Calculated properties

r²SCAN gives a neutral Pd vacancy defect (VPd) (site 3 of 7) in orthorhombic BiCuPd14 in Amm2 (relative to the pure elements, supercell of 32 atoms) a defect formation energy of 1.0 eV.

LDA gives a neutral Te vacancy defect (VTe) (site 1 of 2) in triclinic La6GeP2Te3 in P-1 (relative to the pure elements, supercell of 36 atoms) a defect formation energy of 4.0 eV.

r²SCAN predicts that a neutral Mo vacancy defect (VMo) (site 2 of 5) in trigonal Mo5NbTaP7 in P3m1 (relative to the pure elements, supercell of 42 atoms) has a defect formation energy of 2.8 eV.

LDA predicts that a neutral Sb vacancy defect (VSb) in trigonal ZnCaSbH in P3m1 (relative to the pure elements, supercell of 36 atoms) (remark: doubtful) has a defect formation energy of 2.4 eV.

HSE06 predicts that a neutral Nb vacancy defect (VNb) in tetragonal CoRhNb2 in P4/mmm (relative to the pure elements, supercell of 32 atoms) (remark: doubtful: it includes the strain energy of another functional's geometry) has a defect formation energy of 1.5 eV.

r²SCAN predicts that a neutral Zn antisite on the Mg site (ZnMg) (next to 4 S) in monoclinic Zn3Mg3S5Se in Cm (relative to the pure elements, supercell of 36 atoms) has a defect formation energy of 1.4 eV.

HSE06 gives a neutral Sb antisite on the Ni site (SbNi) (site 2 of 3) in tetragonal InNi4Ca2Sb3 in P-4m2 (relative to the pure elements, supercell of 30 atoms) (remark: doubtful: it includes the strain energy of another functional's geometry) a defect formation energy of 1.8 eV.

PBEsol predicts that a neutral Co vacancy defect (VCo) in tetragonal GaCo2Y2 in P4/mbm (relative to the pure elements, supercell of 30 atoms) (remark: doubtful: it relaxed to a cell whose proportions differ from the given one's by over 8%) has a defect formation energy of 0.1 eV.